Computed values

crystal	space group	system	functional	result
FeNiB	Pnma	-	HSE06	DOS within ~0.4 eV of EF 0.171 states/eV per atom; DOS spin polarization near EF -17.36 %; maximum site-projected spin moment 3.107 μB
CaNiN	P4_2/mmc	palladium at the nickel position (Pd_Ni), doped with 25% palladium	PBEsol+DMFT	maximum long-time d-shell magnetic moment in the paramagnetic phase 0.377 μB; largest instantaneous d-shell moment m_inst 1.087 μB